Simulation summary

| Crystal | Symmetry | Functional | Result |
|---|---|---|---|
| MgPtCuAl | F4̄3m | r2SCAN | permittivity at 633 nm (ε1) -8.7; permittivity at 633 nm (ε2) 5.0 |
| Ag₅Pd₂F₁₂ | P1̄ | r2SCAN | nearest neighbours (Pd–F) 1.95 Å; nearest neighbours (Ag–F) 2.15 Å |
| Sc₅CoBi₂ | Pbam | r2SCAN | states at the Fermi level 0.43 per eV per atom |
| CaPtP | I4₁md | r2SCAN | colour CIELAB (L*) 72; colour CIELAB (a*) -7; colour CIELAB (b*) 5; colour CIELAB (C*) 8 |